Computed values

Crystal	Space group	Case	Method	Remark	Result
diamond cubic Si	Fd-3m	In on Si's site next to Se on Si's site, charge 0, spin 1/2, about C3v symmetry, nucleus: Si with 4 Si at 2.35 to 2.36 Å, 5.82 Å from the atom with the most spin, mean of 6 alike	PBEsol on HSE06 geometries	probably depends on the cell's size	net spin on the atom (in its Voronoi cell) 0.008 electrons
4H-CSi	-	defect pair of a B dopant on a Si site and a S dopant on a C site, 4H polytype, charge 0, spin 1/2, on the hexagonal site of C and the hexagonal site of Si, about Cs symmetry, nucleus: Si with 4 C at 1.88 to 1.90 Å, 2.83 Å from the atom with the most spin	r2SCAN on HSE06 geometries	the cell is far too small for this state; sensitive to the k-mesh	net spin on the atom (in its Voronoi cell) 0.049 electrons
monoclinic HfO2	-	defect pair of an Y dopant on a Hf site and a Cu interstitial defect, charge -1, spin 1/2, about C1 symmetry, nucleus: Hf with 7 O at 2.02 to 2.32 Å and 1 Cu at 2.57 Å, 2.57 Å from the atom with the most spin	DD-PBE0 on HSE06 geometries	this charge is never the stable one	net spin on the atom (in its Voronoi cell) 0.145 electrons
m-O2Zr	-	defect pair of an Y dopant on a Zr site and a H interstitial defect, charge -1, spin 1/2, about C1 symmetry, nucleus: Zr with 7 O at 2.08 to 2.26 Å, 3.24 Å from the atom with the most spin	HSE06	this charge is never the stable one	net spin on the atom (in its Voronoi cell) 0.158 electrons; net s spin on the atom (in its PAW sphere) 0.012 electrons; net p spin on the atom (in its PAW sphere) 0.001 electrons; net d spin on the atom (in its PAW sphere) 0.109 electrons; net f spin on the atom (in its PAW sphere) 0.001 electrons
HfO4Zr	#7	defect pair of an Al dopant on a Hf site and a Ta dopant on a Hf site, polar orthorhombic phase, Hf and Zr in alternate (001) planes, charge +1, spin 1/2, about C1 symmetry, nucleus: Hf with 7 O at 2.05 to 2.27 Å, 3.72 Å from the atom with the most spin	DD-PBE0 on HSE06 geometries	-	net spin on the atom (in its Voronoi cell) -0.001 electrons
wurtzite OZn	-	defect pair of a Cu dopant on a Zn site and an O vacancy defect, charge 0, spin 1/2, about Cs symmetry, nucleus: Cu with 3 O at 1.91 to 1.95 Å, part of the defect and with the most spin	HSE06	this charge is never the stable one	net spin on the atom (in its Voronoi cell) 0.776 electrons; net s spin on the atom (in its PAW sphere) 0.005 electrons; net p spin on the atom (in its PAW sphere) 0.010 electrons; net d spin on the atom (in its PAW sphere) 0.744 electrons